Simulation summary

monoclinic CuO2Y [P2_1/m] | r2SCAN+U | bulk modulus K 106 GPa
triclinic ordered K0.5Li0.5CuSi2O5F [P-1] | r2SCAN+U | bulk modulus K 74 GPa